Zr4NbWN6 (Pm) was studied in DFT (r2SCAN), where its formation energy equals -1.50 eV per atom.
trigonal Fe4Ge3 (P-3m1) was studied in DFT (r2SCAN), where its formation energy equals -0.03 eV per atom.
monoclinic Fe2F5 (C2/c) was studied in r2SCAN+U, where its formation energy equals -2.56 eV per atom.
Within DFT (r2SCAN), Na2CdZnBr4 (I-42m) is found to have a formation energy of -1.05 eV per atom.
Sc2TiMnRh2 (P-3m1) was studied in DFT (r2SCAN), where its formation energy equals -0.62 eV per atom.
Within r2SCAN+rVV10, Sn3As4 (I-42m) (no spin) is found to have a formation energy of -0.07 eV per atom.
BaW2O7 (C2/c) was studied in DFT (r2SCAN), where its formation energy equals -2.62 eV per atom.
ZrTi2Cu (Cmcm) was studied in DFT (r2SCAN), where its formation energy equals -0.01 eV per atom.